First-principles data

the second transition state in the aqueous cleavage of the Ge-O bond of Ge(OGeH3)2(OH)-OGeH3 (a cluster model of GeO2) by HF2⁻, 3 further explicit waters, etchant at 1 mol/L, associative path; at this point: H transfer | B3LYP-D4/C-PCM (remark: the vibrations don't confirm a saddle) | internuclear distance of the scissile Ge–O bond to the leaving group 1.926 Å
(110)-oriented silicon with hydrogen surface termination outside the reaction site, band of the rock of BH2 bonded to two Ge (mixed with the twist of BH2 bonded to two Ge; one mode per cell) at the reacting site after the step B2H6(g) → BH3* + BH3(g) (at two bonded surface atoms (bare Ge and bare Ge)), A_cell = 1.3 nm² | r²SCAN+rVV10 (remark: the product may have lower forms) | harmonic frequency 629 cm-1 | harmonic frequency ω of the deuterated analog (D for H) 476 cm-1